C2 Si1 (P3m1, #156), (0001) biaxial strain, ε = -1.2% / DFT (PBE) / static εr: 9.1
F1 Hf1 N1 (F4̄3m, #216), uniaxially strained by -3.6% along [111] / DFT (PBEsol) / static εr: 28.5
Hf1 O4 Zr1 (P4̄m2, #115), uniaxially strained by +3.6% along [001] / DFT (PBEsol) / static εr: 85.4; vs experiment: Hf0.5Zr0.5O2 (alloy, mixed orthorhombic/tetragonal): static permittivity 61 (298 K, 10 nm ALD film, oxygen-deficient (0.1 s ozone dose), 1 kHz, zero bias, small-signal capacitance)
Mg1 O4 Zn3 (P3m1, #156), (0001) biaxial strain, ε = -1% / DFT (PBE) (remark: doubtful) / static εr: 8.9
Mg1 O2 Zn1 (P3m1, #156), (101̄0) biaxial strain, ε = -2% / r2SCAN meta-GGA / static εr: 14.6
Al1 Ga1 In1 P3 (P3m1, #156) / DFT (PBEsol) (remark: doubtful) / static εr: 12.5
K1 S1 (P6₃/mmc, #194) / DFT (PBEsol) / static εr: 6.8
Cl1 Cs1 (Pm3̄m, #221), (110) biaxial strain, ε = -1.5% / DFT-LDA / static εr: 7.0; vs experiment: unstrained Cl1 Cs1 (Pm-3m): static permittivity 7.2 (infrared reflectivity oscillator fit)
Ba2ScTaO6 (P4/mmm), -3.6% biaxial strain in the (001) plane / r2SCAN meta-GGA / static εr: 159.2
3C-SiC, uniaxially strained by +3% along [110] / DFT (PBEsol) / static εr: 10.6; vs experiment: unstrained SiC (3C, F-43m): static permittivity 9.7 (298 K)
Mg3ZnO4 (Pm-3m) / r2SCAN meta-GGA / static εr: 12.3
Al4 As2 P1 Sb1 (Pmm2, #25), uniaxial strain ∥ [100]: +2.4%, transverse dimensions constant / DFT (PBEsol) (remark: doubtful) / static εr: 12.3
In1 O3 Sc1 (P6₃/mmc, #194), in the unit cell of InGaO₃ / DFT (PBE) / static εr: 14.5
Al1 N1, uniaxial strain ∥ [11̄00]: +1%, transverse dimensions constant / DFT (PBEsol) / static εr: 8.7; vs experiment: unstrained Al1 N1 (P63mc): static permittivity 9.1 (zero frequency)
GaAl3N4 (P3m1), +1.5% biaxial strain in the (0001) plane / DFT (PBEsol) / static εr: 9.3
β-Ge₃N₄, (0001) biaxial strain, ε = +0.75% / DFT (PBEsol) / static εr: 10.2; vs experiment: Ge3N4 (amorphous): static permittivity 8 (CVD film)
cubic SbK₃ / DFT (PBE) (remark: doubtful) / static εr: 20.8
In1 N3 Sc1 Y1 (P3m1, #156) / DFT (PBE) / static εr: 50.9
Se1 Zn1 / DFT (PBEsol) (remark: doubtful) / static εr: 10.3; vs experiment: static permittivity 9.2 (300 K)
Al2 S3 (R3̄c, #167) / DFT (PBE) / static εr: 15.8
cotunnite HfO₂, (010) biaxial strain, ε = +2% / DFT (PBE) / static εr: 35.5; vs experiment: HfO2 (phase not stated): static permittivity 25 (gate dielectric)
Mg1 S1 (P6₃mc, #186), P = 3 GPa / DFT (PBEsol) / static εr: 6.4; vs experiment: Mg1 S1 (rock salt, Fm-3m) at ambient pressure: static permittivity 11
C2 Si1 Ti1 (P3m1, #156), uniaxially strained by -2% along [0001] / DFT (PBE) / static εr: 19.3
Ga3 In1 P4 (R3m, #160), (0001) biaxial strain, ε = -1.5% / DFT (PBEsol) (remark: doubtful) / static εr: 13.0